[GGA-PBEsol] monoclinic Mn₂FeCo₅ (space group C2/m, monoclinic): mean distance from Fe to its 8 nearest neighbours = 2.421 Å, mean distance from Co to its 8 nearest neighbours = 2.421 Å